DFT results

compound	symmetry	system	method	calculated band gap [eV]	expt.
CrB2	R-3m, no. 166	(11-20)-oriented surface, 4.3 Å film	HSE06	0.00	bulk CrB2 (P6/mmm): band gap = 0 eV (a metal, no gap)
Rb2AgCoCl6	P-3m1, no. 164	(10-10)-oriented surface, 5.9 Å film	HSE06	2.61	-
FePd2Ni5	I4/mmm, no. 139	(100)-oriented surface, 7.3 Å film	HSE12s	0.00	-
SrCo4Ge6	I-42m, no. 121	(001)-oriented surface, 4.3 Å film	HSE06	0.00	-